First-principles data

The (100) surface plane of Zr2N (P42/mnm, tetragonal) (13.4 Å thick film) was studied in DFT-PBEsol, where its surface energy γ equals 2.64 J/m². The (010) surface plane of MnCoP (Pnma, orthorhombic) (3.4 Å thick film) was studied in DFT-PBE, where its mean nearest-neighbor separation equals 2.279 Å, its slab thickness between the outermost nuclei equals 2.030 Å and its minimum interatomic distance equals 2.229 Å. Within DFT-PBE, the (110) surface plane of YVSi2 (Pmc21, orthorhombic) (9.2 Å thick film) is found to have a WF of 3.92 eV. The neutral H interstitial in rucklidgeite (PbBi2Te4) (28 atoms per supercell) was studied in rVV10, where its max. displacement of host atoms equals 0.184 Å.